Simulation summary

We ran DFT (PBE) on CdZn2Se3 in No. 156 (+0.5% uniaxial deformation along [11-20]) (remark: without LO-TO splitting) and found that its highest Γ-point phonon frequency is 226 cm^-1.